DFT results

crystal & system & theory & remark & a [Å] & unit-cell parameter b [Å] & c-axis lattice constant [Å] \\
\hline
Sr,Mo-codoped polar orthorhombic ZrO$_{2}$ (Pca2₁) with 3.12% Sr and 3.12% Mo on the cation sites & stress-free, one quasi-random Zr30SrMoO64 cell & GGA-PBEsol & not checked against measurements & 5.270 & 5.064 & 5.087 \\